Simulation summary

At the r²SCAN+SOC level, a silver-on-titanium substitution (site 2 of 3) in HfTi6SiC4 (P-6m2, no. 187) (on 1 of 24 sublattice sites) (remark: doubtful: it includes the strain energy of another functional's geometry) shows a substitutional energy of 3.17 eV.

At the MACE-MPA-0 (machine-learned potential) level, Pb substituting for V in VSi2 (P3212) (1 in 9) shows a substitutional energy of 6.46 eV.

According to LDA, a lead-on-aluminum substitution in Mo3Co3Al2 (R32, no. 155) (on 1 of 8 sublattice sites) (remark: doubtful: it includes the strain energy of another functional's geometry) has a substitutional energy of 2.30 eV.

At the PBEsol level, a germanium-on-aluminum substitution in La5Pd2Al (Fmmm, no. 69) (on 1 of 4 sublattice sites) shows a substitutional energy of -1.20 eV.

At the PBEsol level, an aluminum-on-arsenic substitution (next to 6 Os and 3 Zr) in ZrOsAs (P31m, no. 157) (on 1 of 9 sublattice sites) shows a substitutional energy of -0.54 eV.

At the PBEsol level, a zirconium-on-calcium substitution (4-fold site) in Ca5Pd2 (P-1, no. 2) (on 1 of 20 sublattice sites) shows a substitutional energy of 0.80 eV.

According to SevenNet-l3i5 (machine-learned potential), an arsenic-on-selenium substitution in rocksalt SnSe (on 1 of 16 sublattice sites) has a substitutional energy of 0.87 eV.

At the r²SCAN+D3(BJ)-ATM+SOC level, a germanium-on-phosphorus substitution (next to 4 In) in ordered In0.8Al0.2P0.8Sb0.2 (I-4m2, no. 119) (on 1 of 12 sublattice sites) (remark: doubtful: it includes the strain energy of another functional's geometry) shows a substitutional energy of 1.23 eV.

According to rVV10, a cobalt-on-titanium substitution in 1T-TiSe2 (P-3m1, no. 164) (on 1 of 9 sublattice sites) has a substitutional energy of 2.92 eV.

At the HSE06 level, W substituting for Hf in HfZrTi2N4 (R-3m) (1 in 4) (remark: doubtful: it includes the strain energy of another functional's geometry) shows a substitutional energy of 3.56 eV.

According to r²SCAN+SOC, a vanadium-on-tantalum substitution (next to 8 Mo and 6 Ta) in Ta3Mo5 (I4mm, no. 107) (on 1 of 12 sublattice sites) (remark: doubtful: it includes the strain energy of another functional's geometry) has a substitutional energy of 0.28 eV.

At the LDA level, S substituting for Te (next to 3 Cu and 1 Sn) in Cu2SnTe3 (Cm) (1 in 15) (remark: doubtful: it includes the strain energy of another functional's geometry) shows a substitutional energy of -0.72 eV.